Q: What does MACE-MPA-0 (machine-learned potential) give for IrFe2Ni in P3m1?
A: The shear modulus (Hill average) is 60.89 GPa, the Young's modulus (Hill average) is 164.9 GPa, the elastic constant C11 is 291.0 GPa, the elastic constant C12 is 186.4 GPa, the elastic constant C13 is 110.1 GPa and the elastic constant C33 is 307.5 GPa.